DFT results

Sr₃P₄O₁₃ (#2) by r²SCAN -> elastic constant C24 17.0 GPa, elastic constant C25 -8.8 GPa, elastic constant C26 -11.6 GPa, elastic constant C34 -10.1 GPa, elastic constant C35 -10.2 GPa, elastic constant C36 5.7 GPa
C₉H₂₅NOPbSi₂ (#2) by r2SCAN + SOC -> spin splitting of the valence band 0.00 meV, valence-band linear Rashba/Dresselhaus spin-splitting coefficient 0.00 eV Å, spin splitting of the conduction band 0.00 meV, spin-splitting coefficient α for conduction electrons 0.00 eV Å
ScCoGe2 (Pbam) by r²SCAN -> average Bader volume of Sc 10.8 Å^3, average Bader volume of Co 13.0 Å^3, average Bader volume of Ge 18.6 Å^3
Ba₂OBr₂ (#72) by r2SCAN+rVV10 shifted to the HSE06 gap -> refractive index along the a axis at 589 nm 1.83, real part of the refractive index for E ∥ b at 589 nm 1.86, nc(589 nm) 1.85
Y₃Ir (#62) by r²SCAN -> intraband plasma frequency 1.72 eV, rms electron group velocity at EF 1.75 ×10⁵ m/s, ρλ 32.6 ×10⁻¹⁶ Ω m², minimum plasma frequency 1.63 eV, largest principal value of ωp 1.88 eV, figure of merit ρλ along the optimal transport axis 29.7 ×10⁻¹⁶ Ω m²
Ag₂AsHSe₄ (#1) by r²SCAN -> volume per atom 23.5 Å³ per atom
Ba₄BiS₂ (#63) by r2SCAN+rVV10 -> 5d-projected local density of states at the Fermi level per eV per barium atom 0.11, 6s-projected local density of states at the Fermi level per eV per bismuth atom 0.002, 6p-projected local density of states at the Fermi level per eV per bismuth atom 0.027, 3p-projected local density of states at the Fermi level per eV per sulfur atom 0.010
Sr₂AgAs (#38) by r2SCAN+rVV10 -> imaginary part of the interband dielectric function at 0.5 eV 17, imaginary part of the interband dielectric function at 0.75 eV 8.7, imaginary part of the interband dielectric function at 1 eV 6.4, imaginary part of the interband dielectric function at 1.25 eV 5.3, imaginary part of the interband dielectric function at 1.5 eV 7.6, imaginary part of the interband dielectric function at 2 eV 17
FeNi₃ (#65) by r²SCAN -> 3d orbital population per Fe atom (occupied states) 6.6, occupied Fe 3d band centre relative to EF -3.43 eV, 3d orbital population per Ni atom (occupied states) 8.8, occupied Ni 3d band centre relative to EF -2.42 eV
Sr2MnO4 (I4/mmm) by r2SCAN+U -> energy above hull (E_hull) 0.0 meV/atom, mass density 5.45 g cm⁻³
Ca₂WO₅ (#5) by r²SCAN -> bulk/shear modulus ratio 2.72, longitudinal wave velocity 5.17 km/s, transverse acoustic velocity 2.57 km/s, vm 2.88 km/s, θ_Debye 348 K, minimum lattice thermal conductivity 0.94 W/mK
Pt₂RhSb (#123) by r²SCAN -> electric field gradient (EFG) Vzz at rhodium nuclei -8.05 ×10²¹ V/m², EFG asymmetry parameter η at the Rh site 0.00, electric field gradient (EFG) Vzz at antimony nuclei 8.39 ×10²¹ V/m², EFG asymmetry parameter η at the Sb site 0.00, Sb NQCC (absolute value) 110 MHz, highest nuclear quadrupole resonance frequency of antimony 33.0 MHz
Ga₂(HPO₃)₃ (#176) by r2SCAN shifted to the HSE06 gap -> static refractive index n(0) 1.61, ε_inf 2.61, n(589 nm) 1.63, optical birefringence (λ → ∞) 0.023, optical birefringence at 589 nm 0.023, Abbe value 70
V₄MnGa (#123) by r²SCAN -> formation energy -0.17 eV per atom
FrNa₂Bi (#59) by r2SCAN+rVV10 shifted to the HSE06 gap -> refractive index along the a axis at 589 nm 4.03, real part of the refractive index for E ∥ b at 589 nm 3.60, nc(589 nm) 3.44
EuFeOSe (#129) by r²SCAN -> unscreened plasma energy of the conduction electrons 1.17 eV, lowest principal unscreened plasma frequency 0.54 eV, lowest plasmon energy 14.94 eV, solar absorptance at zero transmittance 75 %, daylight transmission at 10 nm thickness 60 %, energy width ΔE of the hyperbolic window 0.00 eV
ZnNiSi₂O₆ (#15) by r2SCAN+U -> valence-band separation Ev1 − Ev2 within the VBM spin channel 0.00 eV
Sc₉Mg₅Ni₄ (#123) by r²SCAN -> N(EF) 0.76 per eV per atom
orthorhombic antiperovskite Ca₃SiO (#62) by r²SCAN -> energy above hull (E_hull) 0.0 meV/atom, atomisation energy per atom 4.39 eV per atom, mass density 2.63 g cm⁻³
AgTi(SO₄)₂ (#12) by r2SCAN+U -> conduction-band density-of-states effective mass 16 mₑ, effective DOS Nc (T = 300 K) 1.7e+21 per cm³, CB1–CB2 separation within the CBM spin channel 0.00 eV, hole effective mass 36 mₑ, m*_DOS,h 17 mₑ, effective density of states in the valence band at room temperature 1.8e+21 per cm³
GaCr₃HfSe₈ (#160) by r²SCAN -> elastic constant C11 104 GPa, elastic constant C12 36.0 GPa, elastic constant C13 30.8 GPa, elastic constant C33 103 GPa, elastic constant C44 27.8 GPa, elastic constant C14 6.1 GPa
CaYInCl₆ (#163) by r2SCAN+rVV10 shifted to the HSE06 gap -> optical absorption edge at 1 μm⁻¹ (direct transitions only) 4.66 eV, calculated absorption onset relative to the band gap 0.24 eV, optical absorption edge at 10 μm⁻¹ (direct transitions only) 4.76 eV, optical absorption coefficient for vertical transitions at a wavelength of 589 nm 0.00 per μm, maximum theoretical PV efficiency for a 0.5-micrometer-thick absorber (direct absorption only) 0.0 %
Nb₈Zn (#139) by r²SCAN -> reflectance at a wavelength of 450 nm 54 %, reflectance at a wavelength of 550 nm 63 %, reflectance at a wavelength of 633 nm 66 %, reflectance at a wavelength of 650 nm 66 %
Sc₃ZrCo₄ (#123) by r²SCAN -> L* 74, CIELAB a* (+ red, − green) 0.00, CIE b* -5, C* 5